First-principles data

the reaction RhH(PF3)4* → Rh(PF3)4* + H* on Rh(111) precovered with 7.6 H per nm², 1.57 nm² cell by harmonic transition-state theory on r²SCAN+rVV10//rev-vdW-DF2 (remark: the same calculation in rev-vdW-DF2 missed its lab check on clean surfaces' barriers; the slab's lower magnetic state isn't used; may be too fast, as any rise to the separated fragments isn't counted) => log10(k$_1$/s⁻¹), forward step, T = 200 °C 11.4, log10(k$_1$/s⁻¹), forward step, T = 300 °C 11.7, log10(k$_1$/s⁻¹), forward step, T = 400 °C 11.9, decadic logarithm of the reactive sticking coefficient at 300 °C in the absence of blocking by the layer 0.0
the reaction H2* → 2 H* on Ir(211) precovered with 9.1 H per nm², 1.09 nm² cell by harmonic transition-state theory on rev-vdW-DF2 (remark: this method missed its lab check on clean surfaces' barriers; a stray imaginary mode, so a lower structure may lie near; the saddle is mainly another motion than the bond's breaking) => log10(k$_1$/s⁻¹), forward step, T = 200 °C 9.7, log10(k$_1$/s⁻¹), forward step, T = 300 °C 9.9, log10(k$_1$/s⁻¹), forward step, T = 400 °C 10.0, log10 k$_b$ (s⁻¹ per site, unit coverages) at 300 °C 6.5, decadic logarithm of the reactive sticking coefficient at 300 °C in the absence of blocking by the layer -1.1
the reaction N2O* → NO* + N* on Ru(0001) precovered with 4.9 C2H5 per nm², 1.02 nm² cell by harmonic transition-state theory on optB88-vdW//rev-vdW-DF2 (remark: the same calculation in rev-vdW-DF2 missed its lab check on clean surfaces' barriers; the layer has a lower arrangement that the search missed; the layer rearranges into a higher form than its reference, and a lower one may exist; the search may have missed a lower arrangement of the layer) => log10(k$_1$/s⁻¹), forward step, T = 200 °C 12.3, log10(k$_1$/s⁻¹), forward step, T = 300 °C 12.4, log10(k$_1$/s⁻¹), forward step, T = 400 °C 12.5, log10 k$_b$ (s⁻¹ per site, unit coverages) at 300 °C -7.0
reaction Mo(CH2CHCH2)Cp(CO)2* → Mo(CH2CCH2)Cp(CO)2* + H* on Mo(321) precovered with 6.6 CO per nm², 1.67 nm² cell by harmonic transition-state theory on rev-vdW-DF2 (remark: this method missed its lab check on clean surfaces' barriers; an adsorbate's ring lies on the surface, and has nearly left its metal; the barrier may be far too high, as the path may not begin at the reactant's lowest pose; may be too fast, as any rise to the separated fragments isn't counted) => log10(k$_1$/s⁻¹), forward step, T = 200 °C 5.1, log10(k$_1$/s⁻¹), forward step, T = 300 °C 6.5, log10(k$_1$/s⁻¹), forward step, T = 400 °C 7.5
the reaction Ru(Me-amd)2(CO)2* → Ru(CH3NC(CH3)NCH2)(Me-amd)(CO)2* + H* on Al-terminated RuAl(100) precovered with 2.5 CH3 per nm², 1.61 nm² cell, Me-amd: N,N'-dimethylacetamidinate by harmonic transition-state theory on optB88-vdW//rev-vdW-DF2 (remark: the same calculation in rev-vdW-DF2 missed its lab check on clean surfaces' barriers; the barrier may be far too high, as the path may not begin at the reactant's lowest pose; may be too fast, as any rise to the separated fragments isn't counted) => log10(k$_1$/s⁻¹), forward step, T = 200 °C -2.4, log10(k$_1$/s⁻¹), forward step, T = 300 °C 0.4, log10(k$_1$/s⁻¹), forward step, T = 400 °C 2.4